Computed values

- CH(ads) → C(ads) + H(ads) over Al-terminated RuAl (100): harmonic transition-state theory on rev-vdW-DF2 (remark: this method missed its lab check on barriers; the barrier may be too low, as DFT didn't follow the whole path) log10 of the forward rate constant in s⁻¹ (200 °C) -1.7, log10 of the forward rate constant in s⁻¹ (300 °C) 0.8, log10 of the forward rate constant in s⁻¹ (400 °C) 2.6, log10 of the backward rate constant in s⁻¹ (300 °C, per site at unit coverages) 5.2
- surface reaction Al(N(CH$_3$)$_2$)2(Me-amd)(ads) → Al(N(CH$_3$)$_2$)2(ads) + Me-amd(ads) on Al$_3$Sc(111) with Al/Sc termination, Me-amd: N,N'-dimethylacetamidinate: harmonic transition-state theory on optB88-vdW//rev-vdW-DF2 (remark: the same calculation in rev-vdW-DF2 missed its lab check on barriers) log10 of the forward rate constant in s⁻¹ (200 °C) 8.9, log10 of the forward rate constant in s⁻¹ (300 °C) 9.5, log10 of the forward rate constant in s⁻¹ (400 °C) 9.9, log10 of the backward rate constant in s⁻¹ (300 °C, per site at unit coverages) 6.4, log10 of the reaction probability per collision from the gas (300 °C) 0.0
- the reaction CH2CCHCCH2* → CH2CCHCCH* + H* on Al-terminated θ-CuAl2(001): harmonic transition-state theory on optB88-vdW//rev-vdW-DF2 (remark: the same calculation in rev-vdW-DF2 missed its lab check on barriers) log10 of the forward rate constant in s⁻¹ (200 °C) 2.9, log10 of the forward rate constant in s⁻¹ (300 °C) 4.7, log10 of the forward rate constant in s⁻¹ (400 °C) 6.0, log10 of the backward rate constant in s⁻¹ (300 °C, per site at unit coverages) 9.2
- surface reaction SiIN(C(CH$_3$)(NCH$_3$))(CH$_3$)(ads) → SiN(C(CH$_3$)(NCH$_3$))(CH$_3$)(ads) + I(ads) on RhSi(011) (MnP structure, Si termination, b < a < c): harmonic transition-state theory on optB88-vdW//rev-vdW-DF2 (remark: the same calculation in rev-vdW-DF2 missed its lab check on barriers) log10 of the forward rate constant in s⁻¹ (200 °C) 10.1, log10 of the forward rate constant in s⁻¹ (300 °C) 10.7, log10 of the forward rate constant in s⁻¹ (400 °C) 11.0, log10 of the backward rate constant in s⁻¹ (300 °C, per site at unit coverages) 9.6
- decomposition of surface-bound RuOF to surface-bound RuO and F on Ru(0001) with 13.8 coadsorbed Zn atoms per nm², supercell area of 1.02 nm²: harmonic transition-state theory on RPBE//rev-vdW-DF2 log10 of the forward rate constant in s⁻¹ (200 °C) 11.5, log10 of the forward rate constant in s⁻¹ (300 °C) 11.8, log10 of the forward rate constant in s⁻¹ (400 °C) 11.9
- F atom transfer from adsorbed SiH$_2$F$_2$ to the Si-terminated NiSi$_2$(111) surface, leaving SiH$_2$F*: harmonic transition-state theory on r2SCAN+rVV10//rev-vdW-DF2 (remark: the same calculation in rev-vdW-DF2 missed its lab check on barriers) log10 of the forward rate constant in s⁻¹ (200 °C) 1.6, log10 of the forward rate constant in s⁻¹ (300 °C) 3.3, log10 of the forward rate constant in s⁻¹ (400 °C) 4.5, log10 of the backward rate constant in s⁻¹ (300 °C, per site at unit coverages) -2.4, log10 of the reaction probability per collision from the gas (300 °C) -10.0
- H-elimination step cyclo[CH(SiH$_2$)CHCHCHCH]* → cyclo[CH(SiH)CHCHCHCH]* + H* on a CoSi(100) slab with Co/Si termination: harmonic transition-state theory on r2SCAN+rVV10//rev-vdW-DF2 (remark: the same calculation in rev-vdW-DF2 missed its lab check on barriers; the slab's lower magnetic state isn't used) log10 of the forward rate constant in s⁻¹ (200 °C) 9.8, log10 of the forward rate constant in s⁻¹ (300 °C) 10.5, log10 of the forward rate constant in s⁻¹ (400 °C) 11.0
- reaction MoH2Cp2* → MoH2(cyclo[CCHCHCHCH])(Cp)* + H* on Mo(110) precovered with 11.4 H per nm², supercell area of 1.75 nm²: harmonic transition-state theory on rev-vdW-DF2 (remark: this method missed its lab check on clean surfaces' barriers; an adsorbed state may be short-lived; the barrier may be far too high, as the path may not begin at the reactant's lowest pose; may be too fast, as any rise to the separated fragments isn't counted) log10 of the forward rate constant in s⁻¹ (200 °C) 4.1, log10 of the forward rate constant in s⁻¹ (300 °C) 5.7, log10 of the forward rate constant in s⁻¹ (400 °C) 6.8
- cyclo[C(CH$_2$CH$_3$)(SiCl)CHCHCHCH]* decomposition to adsorbed ethylcyclopentadienyl and SiCl* over Si-terminated CoSi$_2$(111): harmonic transition-state theory on r2SCAN+rVV10//rev-vdW-DF2 (remark: the same calculation in rev-vdW-DF2 missed its lab check on barriers) log10 of the forward rate constant in s⁻¹ (200 °C) 3.0, log10 of the forward rate constant in s⁻¹ (300 °C) 5.1, log10 of the forward rate constant in s⁻¹ (400 °C) 6.5, log10 of the backward rate constant in s⁻¹ (300 °C, per site at unit coverages) -0.3
- the reaction Cu(acac)* → Cu* + acac* on Cu(111), acac: acetylacetonate: harmonic transition-state theory on RPBE//rev-vdW-DF2 log10 of the forward rate constant in s⁻¹ (200 °C) 1.3, log10 of the forward rate constant in s⁻¹ (300 °C) 3.3, log10 of the forward rate constant in s⁻¹ (400 °C) 4.7, log10 of the backward rate constant in s⁻¹ (300 °C, per site at unit coverages) 11.4
- splitting of chemisorbed CH$_3$CCH into adsorbed CH$_3$CC and a hydrogen adatom on Si-terminated MoSi$_2$(112) with the tetragonal structure: harmonic transition-state theory on optB88-vdW//rev-vdW-DF2 (remark: the same calculation in rev-vdW-DF2 missed its lab check on barriers) log10 of the forward rate constant in s⁻¹ (200 °C) 4.1, log10 of the forward rate constant in s⁻¹ (300 °C) 5.7, log10 of the forward rate constant in s⁻¹ (400 °C) 6.9, log10 of the reaction probability per collision from the gas (300 °C) 0.0
- reaction NiO(dmap)* → Ni(dmap)* + O* on Ni(111), dmap: 1-dimethylamino-2-propoxide: harmonic transition-state theory on RPBE//rev-vdW-DF2 log10 of the forward rate constant in s⁻¹ (200 °C) 10.5, log10 of the forward rate constant in s⁻¹ (300 °C) 10.9, log10 of the forward rate constant in s⁻¹ (400 °C) 11.2, log10 of the backward rate constant in s⁻¹ (300 °C, per site at unit coverages) 11.0
- reaction Co(CH$_2$CHCH$_2$)* + H* → Co* + CH$_3$CHCH$_2$* on Co(0001): harmonic transition-state theory on rev-vdW-DF2 (remark: this method missed its lab check on barriers) log10 of the forward rate constant in s⁻¹ (200 °C, per site at unit coverages) 1.9, log10 of the forward rate constant in s⁻¹ (300 °C, per site at unit coverages) 3.9, log10 of the forward rate constant in s⁻¹ (400 °C, per site at unit coverages) 5.3, log10 of the backward rate constant in s⁻¹ (300 °C, per site at unit coverages) 5.9
- CCCCC(ads) → CCCC(ads) + C(ads) on mixed-terminated (Al/Rh) RhAl(110): harmonic transition-state theory on rev-vdW-DF2 (remark: this method missed its lab check on barriers) log10 of the forward rate constant in s⁻¹ (200 °C) -10.1, log10 of the forward rate constant in s⁻¹ (300 °C) -6.2, log10 of the forward rate constant in s⁻¹ (400 °C) -3.4, log10 of the backward rate constant in s⁻¹ (300 °C, per site at unit coverages) 2.3
- the reaction CH3CH(C)CH3* → CH3C(C)CH3* + H* on Al/Co-terminated CoAl(110): harmonic transition-state theory on optB88-vdW//rev-vdW-DF2 (remark: the same calculation in rev-vdW-DF2 missed its lab check on barriers) log10 of the forward rate constant in s⁻¹ (200 °C) 6.8, log10 of the forward rate constant in s⁻¹ (300 °C) 7.9, log10 of the forward rate constant in s⁻¹ (400 °C) 8.7, log10 of the backward rate constant in s⁻¹ (300 °C, per site at unit coverages) 5.0
- CH$_3$CNHCH* dissociation to CH$_3$CNCH* + H* at the (111) surface of iridium: harmonic transition-state theory on optB88-vdW//rev-vdW-DF2 (remark: the same calculation in rev-vdW-DF2 missed its lab check on barriers) log10 of the forward rate constant in s⁻¹ (200 °C) -6.4, log10 of the forward rate constant in s⁻¹ (300 °C) -3.0, log10 of the forward rate constant in s⁻¹ (400 °C) -0.6, log10 of the backward rate constant in s⁻¹ (300 °C, per site at unit coverages) 0.2
- Cl loss from adsorbed MoO(OH)Cl$_2$ to give MoO(OH)Cl* and Cl* on β-Mo$_2$N(001) with Mo/N termination: harmonic transition-state theory on rev-vdW-DF2 (remark: this method missed its lab check on barriers) log10 of the forward rate constant in s⁻¹ (200 °C) 7.6, log10 of the forward rate constant in s⁻¹ (300 °C) 8.6, log10 of the forward rate constant in s⁻¹ (400 °C) 9.3, log10 of the backward rate constant in s⁻¹ (300 °C, per site at unit coverages) 8.9
- H$_2$* + I* → HI* + H* on an N/Ti-terminated TiN(100) slab: harmonic transition-state theory on rev-vdW-DF2 (remark: this method missed its lab check on barriers; no saddle, and the path may rise further) log10 of the forward rate constant in s⁻¹ (200 °C, per site at unit coverages) -6.4, log10 of the forward rate constant in s⁻¹ (300 °C, per site at unit coverages) -3.1, log10 of the forward rate constant in s⁻¹ (400 °C, per site at unit coverages) -0.9, log10 of the backward rate constant in s⁻¹ (300 °C, per site at unit coverages) 13.0
- RhCl dissociation step (RhCl(a) → Rh(a) + Cl(a)) on Rh(211) with an existing oxygen adlayer of 7.5 atoms/nm², supercell area of 1.07 nm²: harmonic transition-state theory on optB88-vdW//rev-vdW-DF2 (remark: the same calculation in rev-vdW-DF2 missed its lab check on clean surfaces' barriers; the layer rearranges into a higher form than its reference, and a lower one may exist; the barrier may be far too high, as the path may not begin at the reactant's lowest pose; the surface itself rearranges) log10 of the forward rate constant in s⁻¹ (200 °C) 5.7, log10 of the forward rate constant in s⁻¹ (300 °C) 6.9, log10 of the forward rate constant in s⁻¹ (400 °C) 7.8
- the reaction SiFN(CH3)2* → N(CH3)2* + SiF* on Si-terminated PtSi(011) (axes b < a < c): harmonic transition-state theory on rev-vdW-DF2 (remark: this method missed its lab check on barriers) log10 of the forward rate constant in s⁻¹ (200 °C) 7.4, log10 of the forward rate constant in s⁻¹ (300 °C) 8.4, log10 of the forward rate constant in s⁻¹ (400 °C) 9.1, log10 of the backward rate constant in s⁻¹ (300 °C, per site at unit coverages) 6.7
- the reaction TaBr4* → TaBr3* + Br* on N-terminated ε-TaN(10-11): harmonic transition-state theory on r2SCAN+rVV10//rev-vdW-DF2 (remark: the same calculation in rev-vdW-DF2 missed its lab check on barriers) log10 of the forward rate constant in s⁻¹ (200 °C) 10.4, log10 of the forward rate constant in s⁻¹ (300 °C) 10.8, log10 of the forward rate constant in s⁻¹ (400 °C) 11.0, log10 of the backward rate constant in s⁻¹ (300 °C, per site at unit coverages) 3.7
- elementary step Si$_3$H$_8$* + * → SiH$_3$SiH$_2$* + SiH$_3$* on Si-terminated TaSi$_2$(10$\bar{1}$2): harmonic transition-state theory on rev-vdW-DF2 (remark: this method missed its lab check on barriers; the barrier may be too low, as DFT didn't follow the whole path; it probably has a faster way to split; an earlier saddle may be higher) log10 of the forward rate constant in s⁻¹ (200 °C) 13.0, log10 of the forward rate constant in s⁻¹ (300 °C) 13.0, log10 of the forward rate constant in s⁻¹ (400 °C) 12.8, log10 of the backward rate constant in s⁻¹ (300 °C, per site at unit coverages) 2.5, log10 of the reaction probability per collision from the gas (300 °C) 0.0
- the reaction CH3CHCH3* → CH3CCH3* + H* on Si/Ti-terminated C54-TiSi2(131) (axes a < b < c): harmonic transition-state theory on r2SCAN+rVV10//rev-vdW-DF2 (remark: the same calculation in rev-vdW-DF2 missed its lab check on barriers) log10 of the forward rate constant in s⁻¹ (200 °C) 5.4, log10 of the forward rate constant in s⁻¹ (300 °C) 6.7, log10 of the forward rate constant in s⁻¹ (400 °C) 7.6, log10 of the backward rate constant in s⁻¹ (300 °C, per site at unit coverages) 7.8
- reaction HCl* + O* → OH* + Cl* on Al-terminated γ-TiAl(110): harmonic transition-state theory on optB88-vdW//rev-vdW-DF2 (remark: the same calculation in rev-vdW-DF2 missed its lab check on barriers) log10 of the forward rate constant in s⁻¹ (200 °C, per site at unit coverages) 10.7, log10 of the forward rate constant in s⁻¹ (300 °C, per site at unit coverages) 10.9, log10 of the forward rate constant in s⁻¹ (400 °C, per site at unit coverages) 11.0
- formation of Al(CH$_3$)* and N(CH$_3$)$_2$* from Al(N(CH$_3$)$_2$)(CH$_3$)* on the Al$_3$Ta(110) surface terminated by aluminum: harmonic transition-state theory on RPBE//rev-vdW-DF2 log10 of the forward rate constant in s⁻¹ (200 °C) 4.0, log10 of the forward rate constant in s⁻¹ (300 °C) 5.6, log10 of the forward rate constant in s⁻¹ (400 °C) 6.8, log10 of the backward rate constant in s⁻¹ (300 °C, per site at unit coverages) 8.7
- the reaction SiHCl3* → SiCl3* + H* on Ni-terminated δ-Ni2Si(100) (axes b < a < c): harmonic transition-state theory on RPBE//rev-vdW-DF2 (remark: it probably has a faster way to split) log10 of the forward rate constant in s⁻¹ (200 °C) 12.6, log10 of the forward rate constant in s⁻¹ (300 °C) 12.7, log10 of the forward rate constant in s⁻¹ (400 °C) 12.8, log10 of the backward rate constant in s⁻¹ (300 °C, per site at unit coverages) 10.4, log10 of the reaction probability per collision from the gas (300 °C) 0.0
- surface reaction between Al(CH$_3$)$_3$Cl* and WOCl$_3$* giving Al(CH$_3$)$_2$Cl* and WO(CH$_3$)Cl$_3$* on tungsten (110): harmonic transition-state theory on rev-vdW-DF2 (remark: this method missed its lab check on barriers; a bond is so stretched that an adsorbate may be little more than its pieces; the barrier may be far too high, as the path may not begin at the reactant's lowest pose; only an estimate, as no saddle converged; further bonds break past the saddle) log10 of the forward rate constant in s⁻¹ (200 °C, per site at unit coverages) -18.7, log10 of the forward rate constant in s⁻¹ (300 °C, per site at unit coverages) -12.9, log10 of the forward rate constant in s⁻¹ (400 °C, per site at unit coverages) -8.8
- the reaction AlH2(N(CH3)2)* → AlH2* + N(CH3)2* on Al-terminated Al3Ti(110): harmonic transition-state theory on RPBE//rev-vdW-DF2 log10 of the forward rate constant in s⁻¹ (200 °C) 4.7, log10 of the forward rate constant in s⁻¹ (300 °C) 6.2, log10 of the forward rate constant in s⁻¹ (400 °C) 7.3, log10 of the backward rate constant in s⁻¹ (300 °C, per site at unit coverages) 8.2, log10 of the reaction probability per collision from the gas (300 °C) -0.3
- reaction NH* → H* + N* on Al/Ni-terminated NiAl(110) precovered with 10.7 O per nm², supercell area of 0.94 nm²: harmonic transition-state theory on r2SCAN+rVV10//rev-vdW-DF2 (remark: the same calculation in rev-vdW-DF2 missed its lab check on clean surfaces' barriers; the surface itself rearranges; the layer rearranges into a higher form than its reference, and a lower one may exist) log10 of the forward rate constant in s⁻¹ (200 °C) 1.8, log10 of the forward rate constant in s⁻¹ (300 °C) 3.9, log10 of the forward rate constant in s⁻¹ (400 °C) 5.3
- dissociation of adsorbed SiH$_2$Cl$_2$ into adsorbed SiH$_2$Cl and Cl on Ni/Si-terminated NiSi(111) at a preadsorbed Si coverage of 2.6 nm⁻², supercell area of 1.16 nm²: harmonic transition-state theory on optB88-vdW//rev-vdW-DF2 (remark: the same calculation in rev-vdW-DF2 missed its lab check on clean surfaces' barriers) log10 of the forward rate constant in s⁻¹ (200 °C) 1.6, log10 of the forward rate constant in s⁻¹ (300 °C) 3.4, log10 of the forward rate constant in s⁻¹ (400 °C) 4.7, log10 of the backward rate constant in s⁻¹ (300 °C, per site at unit coverages) -2.2, log10 of the reaction probability per collision from the gas (300 °C) -8.2
- reaction Ir(CH3NC(CH2)NCH3)(CO)2* → Ir(CO)2* + CH3NC(CH2)NCH3* on Si-terminated IrSi(011) (axes b < a < c): harmonic transition-state theory on RPBE//rev-vdW-DF2 log10 of the forward rate constant in s⁻¹ (200 °C) 9.8, log10 of the forward rate constant in s⁻¹ (300 °C) 10.4, log10 of the forward rate constant in s⁻¹ (400 °C) 10.8, log10 of the backward rate constant in s⁻¹ (300 °C, per site at unit coverages) 5.0